| Compound | Symmetry | Case | Functional | Remark | Result |
|---|---|---|---|---|---|
| a vacancy of B beside O on N's site in free-standing monolayer h-BN | - | - | rev-vdW-DF2 | not checked against measurements | complex binding energy for neutral defects (energy released on pairing) 6.06 eV |
| Ge-O hydrolysis step in acidic wet etching of GeO<sub>2</sub> (modeled by the Ge(OGeH<sub>3</sub>)<sub>2</sub>(OH)-OGeH<sub>3</sub> cluster) with aqueous H<sub>3</sub>O⁺ | - | with 3 extra explicit water molecules and 1 M etchant, via an associative route | ωB97M-V/C-PCM//B3LYP-D4 | this method missed its lab check; the change with temperature is unreliable; probably too high, as the hydronium must stay beside the bond | log10 k (Eyring, per bond, k in s⁻¹, 80 °C, 1 M etchant) 4.0; log10 k (Eyring, per bond, k in s⁻¹, 160 °C, 1 M etchant) 3.6 |
| initially clean buckled-dimer Si(100)-p(2×2) with 10.2 Cl atoms added per nm² | - | one impact of a neutral 50 eV Ar atom, incident normally, aim point 0.1 Å from the uppermost atom, Cl, path passing Cl 1.0 Å above the top at 0.10 Å and Si at the top at 1.68 Å, slab at 0 K, at the instant the projectile feels the largest force | RPBE on r2SCAN geometries | not checked against measurements; one trajectory, not a mean | E<sub>pot</sub> relative to the resting slab plus the isolated projectile 24.71 eV |
| first transition state in the aqueous cleavage of the Si-O bond of Si(OH)3-OSO2OH (a cluster model of SiO2 in sulfuric acid) by OH⁻ with N(CH3)4⁺ | - | 3 further explicit waters, etchant at 1 mol/L, its parts already together, associative path; at this point: Si-O forms | ωB97M-V/SMD//B3LYP-D4 | - | Si–O(leaving group) Wiberg bond index 0.58; IAO atomic charge at the Si centre 1.89 e; q<sub>IAO</sub>(leaving O) -0.95 e; WBI of the forming Si–O bond 0.21 |
| α-cristobalite SiO2(101) with 4.9 single silanols per nm² | - | reaction O-SiH2(NHtBu)* + MeOH → O-SiH2(OMe)* + tBuNH2 (co-reactant's ligand exchange; following O-H* + SiH2(NHtBu)2 → O-SiH2(NHtBu)* + tBuNH2; the grafted Si is bonded to one O of the surface), 1.63 nm² cell | RPBE//r2SCAN+rVV10 | r2SCAN+rVV10 missed its lab check on barriers; a higher saddle may lie on the way; the saddle covers only part of the step | ΔE‡ relative to the adsorbed reactants 0.87 eV; ΔE‡ relative to separated reactants 0.56 eV; overall energy barrier including desorption (largest rise from any state to a subsequent one) 0.87 eV |
| the transition state of the gas-phase ligand exchange TaBr5 + BCl3 → TaBr4Cl + BBrCl2 | - | singlet path, step 1 of 2 | ωB97X-D3(BJ) | - | r(Ta–Br) of the scissile bond 2.55 Å; Ta–Br Mayer BO (bond cleaved in the reaction) 0.85; r(B–Cl) of the scissile bond 1.84 Å; B–Cl Mayer BO (bond cleaved in the reaction) 0.99; Ta–Cl separation for the bond created by the reaction 2.70 Å; bond order (Mayer) of the Ta–Cl bond formed on going from reactants to products 0.40 |
| formation of NH<sub>2</sub>* and H* from NH<sub>3</sub>* on the Ru(10-15) slab with EtCp preadsorbed at a surface density of 1.8 nm⁻² | - | supercell area of 1.69 nm² | r2SCAN+rVV10//rev-vdW-DF2 | the same calculation in rev-vdW-DF2 missed its lab check on clean surfaces' barriers; any barrier to entering the layer is left out | apparent activation barrier, referenced to the gas-phase reactant -0.24 eV |
| interstitial O in amorphous In-Ga-Zn oxide (In:Ga:Zn = 5:1:6) | - | at a site where it rests at charge 0 as a peroxide ion, with O bonded to Zn at 1.97 Å, Zn at 1.99 Å, and O bonded to In at 2.15 Å, In at 2.24 Å | HSE06 (relaxed in HSE06) | a learned potential made the glass; not checked against measurements, and a related check on crystals missed; one site in one model; includes a lasting rearrangement of the glass; a lower form of another sort isn't counted | correlation energy U including structural relaxation -1.27 eV |
| Rh(acac)(cod) adsorbed on Rh(211) precovered with 5.6 CH3 per nm² | - | 1.78 nm² cell, acac: acetylacetonate, cod: 1,5-cyclooctadiene | r2SCAN+rVV10//rev-vdW-DF2 | the same calculation in rev-vdW-DF2 missed its lab check on clean surfaces; the slab's lower magnetic state isn't used | E<sub>ad</sub> (negative = bound) -1.62 eV; ΔΔE_ads vs. clean surface (positive = weaker binding) 2.63 eV |
| adsorbate-free TaC(100) | - | etch step ClF3(g) → Cl (on 1 Ta) + 3 F (each on 1 Ta) (ClF3 breaking its Cl-F bond), 1.29 nm² supercell | r2SCAN+rVV10 | not checked against measurements | reaction energy ΔE<sub>r</sub> from the isolated reactants to the product -13.75 eV |
| wurtzite AlN | - | S<sub>N</sub>–Ge<sub>Al</sub> pair, net charge +1, electron spin 1/2, roughly Cs local symmetry | PBEsol on HSE06 geometries | this charge is never the stable one | combined contribution of all aluminum atoms to the net spin magnetisation 0.19 electrons; combined contribution of all germanium atoms to the net spin magnetisation 0.31 electrons; combined contribution of all nitrogen atoms to the net spin magnetisation 0.50 electrons; combined contribution of all sulfur atoms to the net spin magnetisation 0.00 electrons |
| CaMgSi<sub>2</sub>O<sub>6</sub> (amorphous) | - | reaction Si-O + HF → Si-F + H-O of one molecule with one Si-O bond, at one 1.6 Å bond picked for a low transition state, with the attacked Si bonded to 4 O, and the leaving O to 1 Si and 2 Ca at angles of 94° and 134° to the bond, at the transition state | r2SCAN+rVV10 | a learned potential made the glass; other bonds change too; the attacked bond doesn't fully break | Bader effective charge of the Si being attacked 3.22 e; QTAIM charge of the leaving O atom -1.51 e; q<sub>Bader</sub>(F of the molecule) -0.85 e; transferred-H Bader charge 0.67 e |
| amorphous In-Ga-O with In:Ga = 3:1 | - | Ga atom (bonded to 4 O; 3.45 Å from the defect) at an O vacancy (charge 0; the missing O was bonded to 3 In and 1 Ga; nearest metals Ga at 1.6 Å, In at 2.0 Å, In at 2.3 Å, In at 2.7 Å and Ga at 3.4 Å) | r²SCAN | such values missed their lab check; a learned potential made the glass; it may ionize in a larger cell | nuclear quadrupole coupling constant C_Q of ⁷¹Ga 11.6 MHz; EFG asymmetry parameter η 0.86 |
| Ni2Al3 | P-3m1 | free-standing 1.06 nm diameter [0001] nanowire, 32 atoms per repeat, as Al19Ni13 | PBEsol on rescaled r2SCAN geometries | not checked against measurements | energy per atom relative to the bulk crystal at 0 K (excess atoms referenced to Ni metal) 0.636 eV/atom; nominal-area surface energy γ (0 K, excess atoms at the chemical potential of bulk Ni metal) 2.01 J/m² |
| cubic SrTiO3 (Pm-3m) with Ce on 3.7% of the Ti sites (6.2×10²⁰ cm⁻³) | - | periodic array of neutral dopants, at the undoped r2SCAN lattice, no spin-orbit coupling | LAK on r2SCAN geometries | not checked against measurements; forms that distort the whole host were lower | valence-band shift ΔE<sub>v</sub> relative to the undoped crystal, aligned at the host cores -0.027 eV; unfolded weight at the valence band edge E<sub>v</sub> 99 %; projection of the VBM state onto Ce 0.0 %; ΔE<sub>C</sub> on doping (host-core aligned) 0.027 eV; remaining spectral weight at the bottom of the conduction band 82 %; Ce-projected weight of the conduction-band edge 0.1 % |
| Si-Br bond breaking on halogen-etched silicon with H2O as the attacking species (Si(SiH<sub>3</sub>)<sub>3</sub>-Br cluster, aq.) | - | pure water, 6 explicit water molecules added, via the associative pathway | PBE0-D3(BJ)/SMD//B3LYP-D4 | this method missed its lab check | G<sub>rel</sub> of the reactant complex (RC) at 25 °C, with the infinitely separated reactants set to zero 26.3 kJ/mol; relative Gibbs energy of the intermediate adduct (25 °C, separated reactants taken as zero) 8.9 kJ/mol; ΔG<sub>TS2</sub> (Si-Br breaking + H transfer, T = 25 °C, relative to the free reactants) 7.7 kJ/mol; product-complex free energy at 25 °C, referenced to the free reactants -17.5 kJ/mol |